Calculated properties

Q: What does optB88-vdW//rev-vdW-DF2 give for the elementary step Rh(CH2CHCH2)3* → Rh(CH2CHCH2)2* + CH2CHCH2* on Rh(211) at an O precoverage of 7.9 nm⁻² (1.78 nm² cell) (remark: the same calculation in rev-vdW-DF2 missed its lab check on clean surfaces' barriers; it binds differently on the clean surface; the clean surface's value is doubtful)?
A: The energy of the transition state less that on the clean surface, both relative to the gas is 2.25 eV.

Task: estimate the RPBE//rev-vdW-DF2 result for HCHO(ads) → CH2(ads) + O(ads) on chd-precovered (1.9 nm⁻²) Ru(0001) (1.59 nm² cell, chd: 1,3-cyclohexadiene) (remark: the clean surface's cell may differ in width).
Answer: energy of the transition state less that on the clean surface, both relative to the gas 0.18 eV

Q: What does rev-vdW-DF2 give for IrF6* + H* → IrF5* + HF* on Ir(211) predosed to 5.5 H per nm² (1.09 nm² cell) (remark: this method missed its lab check on clean surfaces' barriers; only an estimate, as no saddle converged; it binds differently on the clean surface; the clean surface's value is doubtful)?
A: The energy of the transition state less that on the clean surface, both relative to the gas is 0.93 eV.

Q: What does r2SCAN+rVV10//rev-vdW-DF2 give for SiHCl3* → SiHCl2* + Cl* on F-precovered, Si-terminated tetragonal WSi2(112) (14.5 F/nm²) (1.24 nm² cell) (remark: the same calculation in rev-vdW-DF2 missed its lab check on clean surfaces' barriers; the layer has a lower arrangement that the search missed; the surface itself rearranges; counts from the reactant's rearranged layer; the top may be too high, as its layer is in a higher form than the reactant's; may include a further rebuilding of the surface; only an estimate, as no saddle converged; it binds differently on the clean surface)?
A: The energy of the transition state less that on the clean surface, both relative to the gas is 2.01 eV.

Q: What does r2SCAN+rVV10//rev-vdW-DF2 give for the reaction HCOOH* → CHOH* + O* on Mo(110) precovered with 2.9 (CH3)3CN per nm² (1.75 nm² cell) (remark: the same calculation in rev-vdW-DF2 missed its lab check on clean surfaces' barriers; the clean surface's cell may differ in width)?
A: The energy of the transition state less that on the clean surface, both relative to the gas is 0.39 eV.

Task: estimate the rev-vdW-DF2 result for the reaction SiCl4* → SiCl3* + Cl* on Si-terminated Mo3Si(110) precovered with 8.9 Si per nm² (1.35 nm² cell) (remark: this method missed its lab check on clean surfaces' barriers; the clean surface's value is doubtful; it binds differently on the clean surface).
Answer: energy of the transition state less that on the clean surface, both relative to the gas 0.79 eV

Task: estimate the optB88-vdW//rev-vdW-DF2 result for the reaction Rh(CH2CHCH2)(CO)2* → Rh(CH2CHCH2)(CO)* + CO* on Si-terminated MnP-type RhSi(011) (axes b < a < c) precovered with 3.8 CH2CHCH2 per nm² (1.58 nm² cell) (remark: the same calculation in rev-vdW-DF2 missed its lab check on clean surfaces' barriers; the layer has a lower arrangement that the search missed; the layer rearranges into a higher form than its reference, and a lower one may exist; the clean surface's value is doubtful).
Answer: energy of the transition state less that on the clean surface, both relative to the gas 1.03 eV

Q: What does rev-vdW-DF2 give for the reaction Cu(P(CH3)3)(acac)* → Cu(P(CH3)3)* + acac* on Al-terminated θ-CuAl2(001) precovered with 21.9 Cu per nm² (1.83 nm² cell, acac: acetylacetonate) (remark: this method missed its lab check on clean surfaces' barriers; the saddle has no imaginary mode on a rigid slab; the surface itself rearranges; counts from the reactant's rearranged layer; the layer is metastable; the clean surface's value is doubtful)?
A: The energy of the transition state less that on the clean surface, both relative to the gas is 1.11 eV.